First-principles data

an Y(0001)/fluorite-type BaF2(111) stack was studied in r2SCAN+rVV10, where its spacing equals 2.10 Å.
an Au(111)/fluorite-type CaF2(110) stack was studied in r2SCAN+rVV10 with HSE06 band edges, where its electron barrier equals 5.59 eV.
Within r²SCAN, the interface between LaNi3 and GaN(0001) is found to have an interface energy of 0.55 J/m².
Within r2SCAN+rVV10, 2L 1T-Nb2CS2 is found to have a normal stiffness of 80.3 GPa/nm, a shear stiffness of 20.3 GPa/nm and a gap between the layers' outermost nuclei of 3.027 Å.
Within HSE06, the cubic ZnTe(110)/cubic InAs(110) interface is found to have a valence offset (film less substrate) of -0.11 eV.
Within r2SCAN with HSE06 band edges, CuAl on GaN(10-10) (remark: this method failed its lab check) is found to have an electron barrier of 0.80 eV and a hole barrier of 2.35 eV.
Within r2SCAN+rVV10, P4/mmm TaRu(101) on Pm-3m HoTl(100) is found to have a work of separation of 3.26 J/m², a shortest distance across of 2.62 Å and a contact potential of 1.14 eV.
RhGa on c-BN(110) was studied in r2SCAN with HSE06 band edges (remark: this method failed its lab check), where its electron barrier equals 2.87 eV and its hole barrier equals 2.91 eV.
Within r2SCAN+rVV10, a Nb(110)/cubic perovskite-type KMgF3(110) stack (remark: this method failed a lab check: a work of adhesion's change between two substrates) is found to have a work of separation of 0.83 J/m², a work of adhesion (at most twice the metal's surface energy) of 0.83 J/m² and a contact angle of 132 degrees.
the hexagonal YCuO2(10-10)/SiO2(110) (I-42d) interface was studied in r2SCAN+rVV10, where its shortest distance across equals 1.63 Å.
Within r2SCAN+rVV10, Ni(001) on BaWO4(101) (scheelite structure) is found to have a spacing of 2.09 Å.
the interface between ZrBi and SiGe(110) was studied in r²SCAN, where its interface energy equals 0.17 J/m².
Within r2SCAN with HSE06 band edges, the interface between ScAs and CdTe(001) (remark: this method failed a lab check: a barrier's change between two contacts on one III–V crystal; this method failed a lab check: a barrier's change between two nitrides or other such compounds on Si or Ge) is found to have an electron barrier of 1.00 eV and a hole barrier of 0.25 eV.
the orthorhombic SrBi2Ta2O9(110)/orthorhombic Sr2Sn(101) interface was studied in r2SCAN+rVV10, where its work of separation equals 2.55 J/m², its shortest distance across equals 2.21 Å and its interface dipole equals 0.36 eV.
Within dielectric-dependent PBE0, 1L-WSe2 with an a-B2Ca2O5 overlayer (remark: a learned potential made the glass; this method failed its lab check) is found to have a computed insulator gap of 7.245 eV.
Within r2SCAN+rVV10, R-3m PtCoO2(01-12) on Pm-3m ScPt(110) is found to have a work of separation of 2.84 J/m², a shortest distance across of 1.96 Å and a contact potential of 1.31 eV.